* ScHfMo4 in F-43m, neutral Mo-on-Hf antisite, 24-atom cell: r²SCAN average outward displacement of the defect's nearest neighbors -0.020 Å, largest host-atom relaxation distance 0.023 Å
* Al$_{2}$AgSrSi in Imm2: v2-sregTM calculated energy band gap 0.00 eV
* AlZnAuSc(110) slab in F$\bar{4}$3m, 9.1 Å film: r²SCAN average nearest-neighbour interatomic distance 2.703 Å, height difference between the highest and lowest nuclei in the film 7.919 Å, shortest nearest-neighbor distance 2.633 Å
* Ni$_{2}$La$_{2}$GeSi in P4mm, Cu at the Si position, 1 in 4: optB88-vdW density of states N(E) averaged over approximately E$_{F}$ ± 0.4 eV 0.778 states/eV per atom